## trigonal Ni₈O₇ (space group P3̄m1)
DFT-r2SCAN results
theoretical direct gap E_g^dir: 1.70 eV

## triclinic MgHg₁₀TcTe₄S₈ (space group P1)
r2SCAN+rVV10 results
net magnetization: 0.0 μB/atom

## monoclinic Y₁₁PaTa₃MoO₂₈ (space group P2)
DFT-r2SCAN results
bulk modulus B: 159 GPa

## (100)-oriented triclinic LaYB₂O₆ surface (space group P1̄)
DFT-r2SCAN results
ionization potential (IP): 5.7 eV

## (010)-oriented monoclinic Cu₂HfO₃ surface (space group Cm)
DFT-r2SCAN results
surface energy per unit area: 1.4 J/m2

## (001)-oriented orthorhombic SnSe₂ surface (space group Pnma)
DFT-r2SCAN results
ionization potential (IP): 5.8 eV

## cubic PdSn₂ (space group Pm3̄m)
DFT-r2SCAN results
density: 8.51 g/cc
formation energy with respect to competing phases: 76 meV per atom
cohesive energy: 3.80 eV atom⁻¹
density of states at the Fermi level: 0.28 per eV per atom

## rhombohedral Sc₂Th₂CN₃ (space group R3̄m)
DFT-r2SCAN results
net magnetization: 0.0 μB/atom

## monoclinic Sr₃W₂O₉ (space group C2/c)
DFT-HSE06 results
formation energy from the elements: -2.7 eV atom⁻¹

## (110)-oriented cubic ScCo₂Ge surface (space group Fm3̄m)
DFT-r2SCAN results
work function φ: 3.9 eV

## (112)-oriented tetragonal AgAu₂NbTe₄ surface (space group P4̄2m)
r2SCAN+rVV10 results
remark: may be polar
surface energy per unit area: 0.6 J/m2

## AlGe3Te5 (space group P3m1), no spin
r2SCAN+rVV10 results
formation energy from the elements: -0.2 eV atom⁻¹